DFT results

Q: What does LAK on r²SCAN geometries give for an O atom (bonded to 3 In and 1 Zn; 2.85 Å from the defect) at an O vacancy holding one H (charge +1; as H on metal; the missing O was bonded to 3 In; nearest metals In at 2.1 Å, In at 2.1 Å, In at 2.2 Å, Zn at 2.9 Å and Ga at 3.4 Å) in InGaZnO4 (amorphous, quench rate = 3 K/ps) (remark: such values missed their lab check; a learned potential made the glass)?
A: The ¹⁷O quadrupolar coupling constant C_Q is -2.87 MHz.

Task: estimate the LAK on r²SCAN geometries result for an O atom (bonded to 1 In and 3 Zn; 3.63 Å from the defect) at an O vacancy holding one H (charge -1; as H on metal; the missing O was bonded to 1 Ga and 2 Zn; nearest metals Ga at 1.9 Å, Zn at 2.0 Å, Zn at 2.5 Å, Zn at 3.5 Å and Zn at 3.6 Å) in amorphous InGaZnO_x (In/Ga/Zn molar ratio 1/1/4) (remark: such values missed their lab check; a learned potential made the glass; metals trap two of the electrons, and in HSE06 such forms are almost never as stable as charge +1; includes a lasting rearrangement of the glass).
Answer: ¹⁷O quadrupolar coupling constant C_Q -3.26 MHz